Computed values

| compound | space group | case | theory | remark | result |
|---|---|---|---|---|---|
| amorphous In-Ga-Zn-O (In:Ga:Zn = 3:1:1) | - | In atom (bonded to 5 O; 3.24 Å from the defect) at an O vacancy (charge +2; the missing O was bonded to 1 In, 1 Ga and 1 Zn; nearest metals In at 2.1 Å, Ga at 2.1 Å, Zn at 2.4 Å, In at 3.2 Å and Ga at 3.3 Å) | r2SCAN meta-GGA | not checked against measurements; a learned potential made the glass; without the cell's charged background, about 0.2 eV higher per unit of positive charge; with the core hole its sign may differ | initial-state In 1s core-level binding energy shift relative to the In average in the defect-free film 0.34 eV; initial-state In 1s core-level shift (CLS) from the same atom's binding energy in the pristine structure -0.15 eV |
| amorphous ternary oxide containing indium and zinc in a mole ratio of 1 to 5 | - | Zn atom (bonded to 5 O; 3.70 Å from the defect) at an O vacancy with one H 2.6 Å away (charge +1; as H on metal; the missing O was bonded to 1 In and 3 Zn; the metals nearest to the vacant site are Zn at 2.4 Å, Zn at 2.6 Å, Zn at 2.7 Å, In at 2.9 Å and Zn at 3.1 Å) | r2SCAN meta-GGA | not checked against measurements; a learned potential made the glass; includes a lasting rearrangement of the glass; without the cell's charged background, about 0.2 eV higher per unit of positive charge; with the core hole its sign may differ | initial-state Zn 1s core-level binding energy shift relative to the Zn average in the defect-free film -0.30 eV; initial-state Zn 1s core-level shift (CLS) from the same atom's binding energy in the pristine structure 0.07 eV |
| gas-phase reaction RuOF4 + CH3OH → RuO(CH3O)F3 + HF | - | - | CCSD(T)//ωB97X-D3(BJ) | the same calculation in ωB97M-V missed its lab check on activation energies; its basis overbinds saddles with such heavy atoms, so the barrier is probably too low | ΔH‡(298 K) relative to separated reactants on the singlet surface -20.7 kJ/mol |
| anatase TiO2 supercell of 16 formula units with 1 V substituting for Ti and 1 N for O | - | lowest arrangement found, stress-free | r²SCAN+rVV10 | this method missed its lab check; these methods wrongly put other TiO2 phases below rutile | total energy with respect to the rutile phase 0.2 meV per formula unit |
| a-InGaZnO4 with 6.9 surface OH sites per nm² | - | band of the O-H stretch of OH bonded to Ga (one mode per cell) at the reacting site before the step O-H* + O-SiH2(NEt2)* → (O)2SiH2* + HNEt2 (earlier: SiH2(NEt2)2 binds at O-H and loses NEt2 as HNEt2), 1.2 nm² cell | GGA-PBEsol | not checked against measurements; one small patch, and a learned potential made the glass | integrated IR absorption intensity per cell, polarised along the surface normal 2.5 km/mol |
| In2O3 (cubic, Ia-3) with a substitutional Zr content of 4.8×10²⁰/cm³ (1.56% of In lattice sites) | - | periodic array of neutral dopants, site beside 6 O, at the undoped r2SCAN lattice, site symmetry 2 | r2SCAN meta-GGA | not checked against measurements; another form is close in energy, and other methods may prefer it | spin-orbit correction to the Fermi energy measured from the conduction band minimum of the undoped host with rigid bands at the same electron density -0.001 eV |
| HfZrO4 | Pc, No. 7 | Y_Hf–Ti_Hf complex, polar orthorhombic phase, Hf and Zr in alternate (001) planes, charge 0, spin 1/2, about C1 symmetry, nucleus: Ti with 7 O at 1.87 to 2.35 Å, part of the defect, 2.14 Å from the atom with the most spin | r²SCAN on HSE06 geometries | transition-metal guests' couplings missed their lab check; a lower, rearranged state exists; the orbital term is left out, and may be large; in a test radical the isotropic part was over 25% off the all-electron value | dipolar hyperfine constant T for ⁴⁷Ti (A∥ = a_iso + 2T) -0.18 MHz |
| an O vacancy near the interface of amorphous La2O3 on amorphous HfO2 | - | 2.2 Å into the amorphous HfO2 from interface 2, at a site bonded to 4 Hf | HSE06 hybrid DFT | one site in one model; this method missed its lab check | isotropic HFCC (177Hf) of the atom with the largest spin population, charge state +1 55.1 MHz |
| zinc blende SiGe | F-43m, No. 216 | Ni_Si, an ordered alloy, charge -1, spin 1/2, about Cs symmetry, nucleus: Si with 4 Ge at 2.39 to 2.41 Å, 3.94 Å from the atom with the most spin, mean of 2 alike | HSE06 hybrid DFT | not the lowest state that a search found; not HSE06's ground state; the isotropic part lacks core polarization | ²⁹Si principal hyperfine coupling constant (smallest in magnitude) -24.0 MHz; ²⁹Si hyperfine parameter A_2 (principal values ordered by magnitude) -25.3 MHz; largest-magnitude principal value of the ²⁹Si hyperfine tensor -33.7 MHz |
| 4H-SiC | - | F_i–Cl_C complex, on the quasi-cubic site of C, net spin 0 μB at charge +2 and 1 μB at charge +1 | HISS | such values missed their lab check | luminescence band width at 0 K for capture of an electron by the defect with charge +2 0.28 eV; emission FWHM at 0 K for hole capture in charge state +1 0.49 eV |
| gaseous Si(OMe)3(dmp) | - | name: (3-dimethylaminopropyl)trimethoxysilane | G0W0@ωB97X-D3(BJ)//ωB97X-D3(BJ) | not checked against measurements | ionization energy of occupied level 30, counted from the highest, degenerate levels grouped 31.4 eV |
| alpha-Al2O3 | R-3c, No. 167 | Ca_Al–C_Al complex, charge +1, spin 1/2, about C1 symmetry, nucleus: Ca with 6 O at 2.08 to 2.34 Å, part of the defect, 2.08 Å from the atom with the most spin | DD-PBE0 on HSE06 geometries | a lower, rearranged state exists; the isotropic part lacks core polarization | A_iso(⁴³Ca) -18.7 MHz; anisotropic ⁴³Ca hyperfine constant b (A∥ = a + 2b) -4.47 MHz |
| (100) tetragonal GeO2 surface | P42/mnm, No. 136 | rutile-type structure, 17.7 Å slab, relaxed in the 1×1 cell, cut between atomic planes 0.50 Å apart, with O outermost on both sides | r2SCAN meta-GGA | may be a surface state | ionization potential (IP) of the highest occupied state 8.70 eV |
| polar orthorhombic (Pca21) ZrO2 with N on 1.56% of the anion sites and H on 1.56% of the anion sites | - | stress-free, Zr32O62NH cell, uniform polarization reversal with oxygen crossing the cation planes, through Pbcm | DFT-LDA | not checked against measurements | switching barrier E_b 128.5 meV per formula unit; energy difference between the reversed and initial states at fixed dopant positions 4.5 meV per formula unit; ferroelectric polarization P_s along c, half of the total reversal 2P_s 65.9 μC cm⁻² |
| gaseous Co(iPr-amd)2 | - | name: bis(N,N'-diisopropylacetamidinato)cobalt | G0W0@ωB97X-D3(BJ)//ωB97X-D3(BJ) | not checked against measurements | ionization energy of occupied level 25, counted from the highest, degenerate levels grouped 13.1 eV; ionization energy of occupied level 26, counted from the highest, degenerate levels grouped 13.2 eV; ionization energy of occupied level 27, counted from the highest, degenerate levels grouped 13.4 eV; ionization energy of occupied level 28, counted from the highest, degenerate levels grouped 13.4 eV; ionization energy of occupied level 29, counted from the highest, degenerate levels grouped 13.8 eV; ionization energy of occupied level 30, counted from the highest, degenerate levels grouped 14.0 eV |
| Ge-I | - | V_Ge–C_Ge complex, at the measured lattice, charge -2, spin 1, about Cs symmetry, nucleus: Ge with 1 C at 1.99 Å and 3 Ge at 2.48 to 2.51 Å, 1.99 Å from the atom with the most spin, mean of 3 alike | PBEsol on HSE06 geometries | the isotropic part lacks core polarization | isotropic hyperfine coupling A_iso of the ⁷³Ge nucleus 2.87 MHz; ⁷³Ge dipolar hyperfine constant T (A∥ = a_iso + 2T) -0.04 MHz |
| γ-InSe (R3m) with As on 3.12% of the Se sites (5.3×10²⁰ cm⁻³) | - | bulk layered crystal, periodic array of neutral dopants, site beside 3 In (in its layer's lower half, along z), at the undoped r2SCAN+rVV10 lattice, site symmetry 3m, no spin-orbit coupling | TASK on r²SCAN+rVV10 geometries | not checked against measurements; another form is close in energy, and other methods may prefer it | distance of the Fermi level below the top of the valence band when as many holes are added to the undoped host's rigid bands 0.325 eV; rigid-band density of states at the Fermi level of the undoped host at the same hole concentration 2.8e+21 per eV per cm³ |
| bixbyite Y2O3(111) fluorinated to 3.1 bridge-bonded F atoms nm⁻² | - | surface Y atom (bonded to 5 O, and to S of the adsorbate; 1.4 Å below the adsorbate-free surface's top heavy atom; one of 3 alike) beside reacted EtSH (split into C2H5S (on Y) and H (on O)), coverage 0.52 per nm² | PBEsol ΔSCF on r²SCAN+rVV10 geometries | its lab check passed, but had no case like this; its calibration, in a metal, may not carry over; other products may be lower; less sure for a transition metal in a compound | E_B(Y 3d5/2) (adsorbate-free surface E_vac = 0, calibrated to one experimental line) 161.16 eV |
| Ga dangling bond (backed by three N) with Si in place of the Ga near the interface of SiO2 on GaN(1-100) | - | 0.6 Å into the GaN from interface 1 | r2SCAN meta-GGA | one site in one model; shallow levels aren't counted | stable charge state at the VBM of GaN 2 e; stable charge state at the CBM of GaN 0.00 e |
| chlorine-terminated monoclinic HfO2(-111) (2.3 terminal Cl/nm², 6.9 bridging Cl/nm²) | - | C atom (bonded to H and 2 O) of intact adsorbed HCOOH, coverage 0.76 per nm² | r²SCAN on r²SCAN+rVV10 geometries | - | ground-state q_Bader(C) 1.68 e |
| O at the [1-10] Σ19 (116) symmetric tilt grain boundary in bcc W | - | most stable site, one solute atom per 0.62 nm² | r2SCAN meta-GGA | - | distance between the oxygen solute and its closest tungsten neighbor 2.01 Å; Bader charge of the O solute -1.27 e; volume of the Voronoi polyhedron around the O solute 13.3 Å³ |
| OH-terminated monoclinic ZrO2(-111) (4.5 bridging OH nm⁻²) | - | band of the Hf-O stretch of O bonded to Hf and Zr (one mode per cell) at the reacting site before the step O-H* + O-HfCl3* → (O)2HfCl2* + HCl (earlier: HfCl4 binds at O-H and loses Cl as HCl), 1.3 nm² cell | GGA-PBEsol | such values missed their lab check in r2SCAN+rVV10 | wave number (harmonic) 722 cm^-1 |
| amorphous ternary oxide containing gallium and zinc in a mole ratio of 1 to 5 | - | Ga atom (bonded to 4 O; 2.64 Å from the defect) at interstitial H (charge +1; as a hydroxyl; nearest metals Zn at 2.4 Å, Ga at 2.5 Å, Zn at 2.6 Å, Ga at 2.6 Å and Zn at 2.8 Å) | r2SCAN meta-GGA | not checked against measurements; a learned potential made the glass; without the cell's charged background, about 0.2 eV higher per unit of positive charge; with the core hole its sign may differ | initial-state Ga 1s core-level binding energy shift relative to the Ga average in the defect-free film 0.09 eV; initial-state Ga 1s core-level shift (CLS) from the same atom's binding energy in the pristine structure 0.20 eV |
| Cd-doped wurtzite ZnO with Cd on 8.33% of cation sites | - | (0001) film at 0% biaxial strain, one quasi-random Zn44Cd4O48 cell, single domain | DFT-LDA | not checked against measurements | elastic stiffness coefficient c11 (Voigt notation) 212 GPa; elastic stiffness coefficient c12 (Voigt notation) 136 GPa; elastic stiffness coefficient c13 (Voigt notation) 122 GPa; elastic stiffness coefficient c33 (Voigt notation) 225 GPa; elastic stiffness coefficient c44 (Voigt notation) 35 GPa |
| bare (111)-oriented rhodium surface | - | ordered monolayer of the phosphonic acid C12H11O3P (R-PO(OH)2 → RPO3H* + ½ H2, R = biphenyl-4-yl), 3.22 molecules per nm², 1 per cell | rev-vdW-DF2 | not checked against measurements | ΔE_rxn per molecule (vs uncoated surface + gas, negative if favourable) -2.05 eV; ΔE_rxn per unit area (vs uncoated surface + gas, negative if exothermic) -6.6 eV/nm²; φ (uncoated substrate) 5.46 eV |
| Mn cluster of 4 atoms on β-Si3N4(10-10) carrying 4.5 NH2/nm² and 4.5 NH/nm² | - | lowest form found, unreacted with the surface | rev-vdW-DF2 | the same calculation in r2SCAN+rVV10 missed its lab check; may include a change of the surface itself; its magnetic state differs between methods | energy released per atom when isolated adatoms aggregate into the cluster (positive if exothermic) 0.94 eV; reaction energy for cluster(N) → cluster(N−1) + isolated adatom, all adsorbed 1.61 eV; average energy per atom needed to remove all atoms of the cluster from the surface to vacuum as free atoms 1.56 eV; energy required to break up into separate 2- and 2-atom clusters on the surface 2.10 eV |
| cubic HfN | Fm-3m, No. 225 | zirconium diffusing by the vacancy mechanism, on Hf's site, paired with a vacancy of Hf | optB86b-vdW on r²SCAN geometries | the same calculation in r2SCAN missed its lab check | E_a for diffusion at constant c_v 4.78 eV |
| Al(111) with no preadsorbed species | - | band of the symmetric Si-C stretch of CH3 bonded to Si (one mode per cell) at the reacting site after the step SiMe3* → SiMe2* + Me* (earlier: SiMe3(NMe2) dissociates at its bond to NMe2), 1.1 nm² cell | r²SCAN+rVV10 | not checked against measurements; the product may have lower forms | integrated IR absorption intensity per cell, polarised along the surface normal 11 km/mol |
| amorphous Ga2O3 | - | O atom (neighbours Ga at 1.83 Å (which has 4 O), Ga at 2.01 Å (5 O), Ga at 2.10 Å (5 O); 2.22 Å from the defect) at an O vacancy (charge +2; the missing O was bonded to 3 Ga; nearest metals Ga at 1.8 Å, Ga at 2.5 Å, Ga at 2.5 Å, Ga at 2.5 Å and Ga at 3.1 Å), 1 eV broadening, energy scale calibrated to ZnO's measured peak | r²SCAN with half a core hole | such values missed their lab check; a learned potential made the glass; includes a lasting rearrangement of the glass | E_onset (O K-edge, σ = 0.25 Mb) 532.17 eV; centre of gravity of the oxygen K-edge X-ray absorption spectrum over 528–548 eV 538.74 eV; O K-edge XANES peak energy (peak 1 of 4) 534.6 eV; O K-edge NEXAFS peak energy (2nd peak out of 4) 538.6 eV; photon energy at the 3rd of 4 O K-edge absorption maxima 540.5 eV; O K-edge XANES peak energy (peak 4 of 4) 543.4 eV |
| bare (111)-oriented platinum surface | - | O atom (bonded to C; O-C 1.14 Å; one of 3 alike) of intact adsorbed Mo(CO)6, coverage 0.94 per nm² | r²SCAN on r²SCAN+rVV10 geometries | at best metastable, as a reacted form is lower; a charge-transfer final state, so the main line may lie higher | O Bader charge (core-hole state, incl. hole charge) -0.71 e; screening electrons gained by the adsorbate with the core hole (Bader count, which overstates charge transfer) 0.86 |
| fluorinated rutile SnO2(110), with 9.3 F per nm² | - | reaction Sn* + 4 F* + NH3(g) → Sn vacancy + SnF3(NH2)(g) + HF(g) at a top Sn atom (originally bonded to 5 O and 1 F), 1.29 nm² cell | RPBE//r²SCAN+rVV10 | r2SCAN+rVV10 missed its lab check on which materials etch; sensitive to the slab's thickness | ΔE_overall per atom removed 2.99 eV |
| α-cristobalite SiO2(101) with 4.9 single silanols per nm² | - | C atom (in C3H7Cl3MoO; bonded to 3 H and C; one of 2 alike) of the adsorbed product of the step O-MoCl4* + iPrOH → O-MoCl3(OiPr)* + HCl (earlier: MoCl5 binds at O-H and loses Cl as HCl), coverage 0.61 per nm² | PBEsol ΔSCF on r²SCAN+rVV10 geometries | not checked against measurements; the product may have lower forms | C 1s chemical shift with respect to C bonded to 3 H and C in isopropyl alcohol vapor, averaged over 2 atoms -0.24 eV |